{"compound": "Nb5B2As", "space_group": "Fmmm", "method": "GGA-PBEsol", "N(E) within ~0.4 eV of EF [states/eV per atom]": 0.310}
{"compound": "Hf2SnSe6", "system": "neutral Hf on the Sn site (HfSn) in a sheet, 36-atom cell, from the pure elements", "method": "r²SCAN+D3(BJ)-ATM", "remark": "doubtful: it includes the strain energy of another functional's geometry", "energy of formation [eV]": -3.77}
{"compound": "Cu3AsSe4", "space_group": "Pmn21", "method": "r²SCAN", "calculated E_gap [eV]": 0.00, "experiment": "Cu3AsSe4 (I-42m): band gap 0.88 eV (298 K)"}
{"compound": "Sc2Pd2Sn", "space_group": "P4/mbm", "system": "Pb on the Sn site (PbSn), 1 in 6", "method": "optPBE-vdW", "N(E) within ~0.4 eV of EF [states/eV per atom]": 0.598}
{"compound": "MgNi6Ge6", "space_group": "P6/mmm", "system": "(10-11) surface, 7.6 Å film", "method": "HSE", "calculated E_gap [eV]": 0.00}
{"compound": "Ta3W2Mo2", "space_group": "P-1", "system": "(001) surface, 11.9 Å film", "method": "GGA-PBEsol", "work function φ [eV]": 4.44}
{"compound": "Na2PtS2", "space_group": "Immm", "system": "(010) surface, 13.2 Å film", "method": "GGA-PBEsol", "electron affinity χ [eV]": 4.12}
{"compound": "15R-ZnS", "system": "Sb on the S site (SbS) (site 4 of 5), 20% Sb", "method": "PBE0", "remark": "doubtful", "total spin magnetic moment of the cell [Bohr magnetons]": 0.000, "max. atomic spin moment ms [Bohr magnetons]": 0.000}
{"compound": "KAuCl2", "space_group": "C2/m", "system": "(100) surface, 8.1 Å film", "method": "GGA-PBEsol", "γ_surf [J/m²]": 0.06}
{"compound": "V3CrFe10", "space_group": "Amm2", "method": "GGA-PBEsol", "D_calc [g cm⁻³]": 8.055, "average nearest-neighbor distance ⟨dNN⟩ [Å]": 2.415, "unit-cell edge length a [Å]": 4.018, "length of lattice vector b [Å]": 4.018, "c-axis length [Å]": 19.50, "mean separation ⟨d⟩ between chromium and its 8 closest neighbors [Å]": 2.464}
{"compound": "Hf2MnB2", "space_group": "P4/mbm", "system": "(101) surface, 4.4 Å film", "method": "GGA-PBEsol", "γ_surf [J/m²]": 3.18}
{"compound": "EuFe2Si2", "space_group": "I4/mmm", "system": "(101) surface, 3.6 Å film", "method": "r²SCAN", "remark": "doubtful: it includes the strain energy of another functional's geometry", "γ_surf [J/m²]": 1.70}
{"compound": "Sc4SeS3", "space_group": "Cmmm", "system": "P substituting for S (site 1 of 2), 1 in 12", "method": "PET-MAD-S 1.6 (machine-learned potential)", "ΔE_sub [eV]": 0.57}
{"compound": "IrCuAl2", "space_group": "Cmme", "system": "Pb substituting for Ir, 1 in 8", "method": "r²SCAN", "unit-cell edge length a [Å]": 5.241, "length of lattice vector b [Å]": 7.914, "c-axis length [Å]": 5.349, "avg. dopant–NN distance (14 neighbors) [Å]": 2.929, "relative change in volume per atom [%]": 4.313}
{"compound": "ScRhCu4", "space_group": "F-43m", "system": "Hf on the Sc site (HfSc), 1 in 4", "method": "r²SCAN+SOC", "ΔE_sub [eV]": 0.00}
{"compound": "KCaBr3", "space_group": "R-3", "system": "(0001) surface, 14.3 Å film", "method": "WC", "ionisation energy [eV]": 7.52}
{"compound": "Ca2LaRh", "space_group": "Cmcm", "system": "(110) surface, 11.2 Å film", "method": "r²SCAN+SOC", "remark": "doubtful: it includes the strain energy of another functional's geometry", "γ_surf [J/m²]": 0.83}
{"compound": "PtAg5", "space_group": "P-62m", "method": "r²SCAN", "mean atomic volume [Å3/atom]": 16.9}
{"compound": "Ca2RhIn3", "space_group": "P63/mmc", "system": "neutral Ca vacancy (VCa), 36-atom cell", "method": "r²SCAN+SOC", "N(E) within ~0.4 eV of EF [states/eV per atom]": 0.513}
{"compound": "Ru2CoAl3", "space_group": "P4/nmm", "system": "neutral C interstitial, 24-atom cell, from the pure elements", "method": "GGA-PBEsol", "remark": "doubtful", "energy of formation [eV]": 1.55}
{"compound": "Pt2Pd8MgInGe2", "space_group": "I4/mmm", "method": "SCAN", "N(E) within ~0.4 eV of EF [states/eV per atom]": 0.625}
{"compound": "layered perovskite K2ZnF4", "method": "GGA-PBEsol", "formation energy from the elements [eV per atom]": -2.62}
{"compound": "Ti2PtAl3", "space_group": "Cmmm", "method": "r²SCAN+SOC", "N(E) within ~0.4 eV of EF [states/eV per atom]": 0.581}
{"compound": "WTlOBr4", "space_group": "P-1", "system": "S substituting for O, 1 in 4", "method": "r²SCAN", "N(E) within ~0.4 eV of EF [states/eV per atom]": 0.456}
{"compound": "Mg2Ir3Zn3", "space_group": "Amm2", "method": "MACE-MPA-0 (machine-learned potential)", "lowest zone-center optical phonon frequency (negative if imaginary) [cm^-1]": 64.10}
{"compound": "HfTiSSe3", "space_group": "Pm", "system": "sheet, 1 layer", "method": "HISS+SOC", "calculated E_gap [eV]": 0.84}
{"compound": "MgP4", "space_group": "P21/c", "method": "DD-r²SCANH", "calculated largest Eg near the Fermi energy [eV]": 1.292, "calculated highest occupied to lowest unoccupied eigenvalue gap [eV]": 1.292}
{"compound": "Sn6Te4Se", "space_group": "C2", "method": "r²SCAN", "mean atomic volume [Å3/atom]": 31.2}
{"compound": "ordered HgGeP0.5As1.5", "space_group": "C2", "method": "GGA-PBEsol", "formation energy from the elements [eV per atom]": 0.03}
{"compound": "ordered Cd0.8Zn0.2S0.2Se0.8", "space_group": "R3m", "system": "(11-20) surface, 8.4 Å film", "method": "HISS", "calculated E_gap [eV]": 2.74}
{"compound": "Sn2PtS5Se", "space_group": "Cm", "method": "vdW-DF-C09", "remark": "doubtful: it includes the strain energy of another functional's geometry", "formation energy from the elements [eV per atom]": -0.54}
{"compound": "KP", "space_group": "P212121", "system": "(100) surface, 12.0 Å film", "method": "HISS", "electron affinity χ [eV]": 2.50}